Calculated properties

Within r²SCAN, LaAg3Au (I4mm) is found to have a real part ε$_{1}$ of the complex permittivity for 633 nm light of -9.0 and an ε$_{2}$ at 633 nm of 12. monoclinic CaY$_{2}$ScAs$_{4}$ (No. 10) was studied in r²SCAN, where its real part ε$_{1}$ of the complex permittivity for 633 nm light equals 3.3 and its ε$_{2}$ at 633 nm equals 7.7. Within r²SCAN, monoclinic Y$_{4}$RuIn$_{2}$ (No. 12) is found to have a real part ε$_{1}$ of the complex permittivity for 633 nm light of -1.8 and an ε$_{2}$ at 633 nm of 17. orthorhombic NaSi$_{6}$ (No. 63) was studied in r²SCAN, where its real part ε$_{1}$ of the complex permittivity for 633 nm light equals 9.6 and its ε$_{2}$ at 633 nm equals 4.1.